First-principles data

[r2SCAN+D4] intermetallic La₂Cu₂Ga (space group P4/mbm): density of states within about 0.2 eV of the Fermi level = 0.629 states/eV per atom
[HSE06] ytterbium iron germanide (YbFe₄Ge₂) (space group P4₂/mnm), (100) slab, film thickness 3.5 Å: density of states within about 0.2 eV of the Fermi level = 0.380 states/eV per atom, spin polarisation near the Fermi level = -0.32 %, largest spin moment on one atom = 2.963 μB